revTPSS gives Hf2TaFe8Al [P-4m2] a mass density of 10.75 g/cm³ and a DOS at EF of 0.67 per eV per atom.

DFT (r2SCAN) predicts that MgCdZnO3 [Cm, monoclinic] has a mass density of 6.45 g/cm³, a decomposition energy ΔEd (compound minus competing phases) of 93 meV per atom and a crystal binding energy relative to isolated atoms of 3.99 eV per atom.

DFT (r2SCAN) gives Sr5CoP4 [P21/m, monoclinic] a mass density of 3.73 g/cm³, a decomposition energy ΔEd (compound minus competing phases) of 104 meV per atom and a crystal binding energy relative to isolated atoms of 3.78 eV per atom.

r2SCAN+rVV10 predicts that Fe2NbSb [P-4m2, tetragonal] has a mass density of 8.68 g/cm³, a decomposition energy ΔEd (compound minus competing phases) of 73 meV per atom, a crystal binding energy relative to isolated atoms of 4.98 eV per atom and a DOS at EF of 0.26 per eV per atom.

DFT (r2SCAN) predicts that BaB3C2N [Cmcm] has a mass density of 3.65 g/cm³, a decomposition energy ΔEd (compound minus competing phases) of 6 meV per atom, a crystal binding energy relative to isolated atoms of 6.44 eV per atom and a DOS at EF of 0.03 per eV per atom.

DFT (r2SCAN) predicts that La2PtSe [Cmcm, orthorhombic] has a mass density of 8.42 g/cm³, a decomposition energy ΔEd (compound minus competing phases) of 50 meV per atom and a DOS at EF of 0.58 per eV per atom.

r2SCAN+rVV10 predicts that PdGeSb2S6 [C2/m, monoclinic] has a mass density of 4.06 g/cm³, a decomposition energy ΔEd (compound minus competing phases) of 62 meV per atom and a crystal binding energy relative to isolated atoms of 3.57 eV per atom.

r2SCAN+rVV10 gives BiMg2Se3F [P21/c] a mass density of 5.52 g/cm³, a decomposition energy ΔEd (compound minus competing phases) of 60 meV per atom and a crystal binding energy relative to isolated atoms of 3.73 eV per atom.

DFT (r2SCAN) gives RuSi2O6 [P21/c, monoclinic] a mass density of 3.78 g/cm³, a decomposition energy ΔEd (compound minus competing phases) of 97 meV per atom, a crystal binding energy relative to isolated atoms of 5.95 eV per atom and a DOS at EF of 0.15 per eV per atom.

r2SCAN+rVV10 predicts that LaNi2Au3Sb4 [Pc] has a mass density of 10.50 g/cm³, a decomposition energy ΔEd (compound minus competing phases) of 74 meV per atom, a crystal binding energy relative to isolated atoms of 4.07 eV per atom and a DOS at EF of 0.34 per eV per atom.

r2SCAN+U predicts that GaTiO3 [C2/m] has a mass density of 4.88 g/cm³ and a decomposition energy ΔEd (compound minus competing phases) of 47 meV per atom.

rev-vdW-DF2 predicts that Ti2SnS6 [P-31m] has a mass density of 3.67 g/cm³ and a decomposition energy ΔEd (compound minus competing phases) of 75 meV per atom.

DFT (r2SCAN) predicts that Tm2S3 [C2/m, monoclinic] has a mass density of 5.90 g/cm³ and a decomposition energy ΔEd (compound minus competing phases) of 49 meV per atom. In experiments on Tm2S3 (phase not stated), the density is 6.27 g/cm³ (pycnometry).

r2SCAN+U gives FeOsO4 [P2/c] a mass density of 8.16 g/cm³ and a decomposition energy ΔEd (compound minus competing phases) of 18 meV per atom.

DFT (r2SCAN) gives TiV4W3 [P-4m2] a mass density of 11.29 g/cm³, a crystal binding energy relative to isolated atoms of 5.93 eV per atom and a DOS at EF of 1.014 per eV per atom.

DFT (r2SCAN) gives SrRu2SiBi2 [P1, triclinic] a mass density of 8.47 g/cm³, a decomposition energy ΔEd (compound minus competing phases) of 84 meV per atom, a crystal binding energy relative to isolated atoms of 4.43 eV per atom and a DOS at EF of 0.39 per eV per atom.